[r2SCAN] CFe2MnTi3 in Fd-3m: magnetic moment per atom = 0.58 Bohr magnetons per atom
[r2SCAN] BHf3 in Pmn21: magnetic moment per atom = 0.00 Bohr magnetons per atom
[r2SCAN] La2O5Zr in Pmmn: magnetic moment per atom = 0.00 Bohr magnetons per atom
[r2SCAN] CoIrTi4 in Pmn21: magnetic moment per atom = 0.00 Bohr magnetons per atom
[r2SCAN+rVV10] PS3 in C2: magnetic moment per atom = 0.00 Bohr magnetons per atom
[r2SCAN] Co2GeHf in P63/mmc: magnetic moment per atom = 0.00 Bohr magnetons per atom
[r2SCAN] AgMoO5Sc in Pna21: magnetic moment per atom = 0.00 Bohr magnetons per atom
[r2SCAN+U] La2MgMnO6 in R-3: magnetic moment per atom = 0.00 Bohr magnetons per atom